[r²SCAN] trigonal Pt1 S1 Se1 in #156, carriers: electrons, per-atom: 0.1: r2SCAN superconducting T_c for n-type doping of 0.1 electrons/atom = 6.9 K, r2SCAN superconducting transition temperature from anisotropic theory with 0.1 added electrons per atom = 7.1 K, EPC constant λ at an n-type doping level of 0.1 electrons/atom (r2SCAN) = 0.71, logarithmic average phonon frequency ω_log at a doping of 0.1 electrons per atom in r2SCAN = 17.1 meV